First-principles data

crystal & space group & system & functional & remark & result \\
\hline
CrP2O6 & C2 & - & r2SCAN+U & the magnetic order is undecided & maximum on-site magnetic moment 3.05 μB; J$_{s}$ 0.31 T; energetic preference for ferromagnetism over the lowest-lying alternative ordering 0.0 meV per magnetic atom \\
NaThReH6 & F-43m & - & r²SCAN & - & magnetic moment 0.00 Bohr magnetons per atom \\
BiTlCs$_{2}$Br$_{6}$ & #148 & - & r2SCAN+rVV10 & - & density 4.80 g/cm^3; energy above the lowest-energy combination of other phases 25 meV/atom; cohesive energy of the solid 2.91 eV/atom \\
Bi$_{2}$PtCs$_{2}$ & #63 & spin-unpolarized & r2SCAN+rVV10 & - & density 7.35 g/cm^3; cohesive energy of the solid 3.04 eV/atom \\